Y8BiSb5 [No. 82], 121Sb Mössbauer parameters; r2SCAN+rVV10; mean isomer shift against InSb: 1.69 mm/s
Na4Ra3Sb4 [Immm], 121Sb Mössbauer spectrum; r2SCAN+rVV10; mean isomer shift against InSb: 0.94 mm/s
Sr2Pd12Sb7 [No. 147], 121Sb Mössbauer parameters; r2SCAN; mean isomer shift against InSb: 1.22 mm/s
CaSb3O(PO4)3 [No. 11], 121Sb Mössbauer parameters; r2SCAN; mean isomer shift against InSb: -8.81 mm/s
SnSb3 [No. 25], 121Sb Mössbauer parameters; r2SCAN+rVV10; mean isomer shift against InSb: -2.09 mm/s
KSbSeS [C2], 121Sb Mössbauer spectrum; r2SCAN+rVV10; mean isomer shift against InSb: -4.34 mm/s
Sr2ZrRh4Sb3 [No. 115], 121Sb Mössbauer parameters; r2SCAN; mean isomer shift against InSb: 2.12 mm/s
Sr2PdCuSb2 [No. 187], 121Sb Mössbauer parameters; r2SCAN+rVV10; mean isomer shift against InSb: 1.79 mm/s
ordered BaRh2Sb1.5As0.5 [No. 115], 121Sb Mössbauer parameters; r2SCAN; mean isomer shift against InSb: 1.16 mm/s
ordered SnSb0.8As0.2 [No. 139], 121Sb Mössbauer parameters; r2SCAN+rVV10; mean isomer shift against InSb: -1.30 mm/s
Ba2PaSb3 [C2/m], 121Sb Mössbauer spectrum; r2SCAN+rVV10; mean isomer shift against InSb: 0.79 mm/s
Sr2NiRh3Sb4 [No. 115], 121Sb Mössbauer parameters; r2SCAN; mean isomer shift against InSb: 1.51 mm/s